DFT-LDA predicts that FeTeCl₇ (P1) (at 4 GPa) (remark: doubtful) has an electron effective mass of 5.57 electron masses.
TM gives WS₃ (tungsten trisulfide) (Pbcn) an electron effective mass of 0.40 electron masses.
HSE06 hybrid DFT gives La₂TaNbO₈ (C2) (+1.6% biaxial strain in the (100) plane) (remark: doubtful) an electron effective mass of 2.62 electron masses.
HSE06+D3 predicts that C28H26Pb2 (P-1) (remark: doubtful: two programs disagree under rVV10) has an electron effective mass of 2.51 electron masses.